In5N2PAs2 (R3m), +0.8% biaxial strain in the (0001) plane / HSE06 hybrid DFT / computed band gap 0.0 eV
SrCaRh3Mg (R3m, #160) / DFT (PBEsol) / computed band gap 0.0 eV
Sn2Ge5Si (R3m, #160) / PET-MAD-S 1.6 (machine-learned potential) / lowest optical phonon at the zone centre (negative if imaginary) 33.53 cm⁻¹
La3YO6 (Cm) / r2SCAN meta-GGA / volume 16 Å³ per atom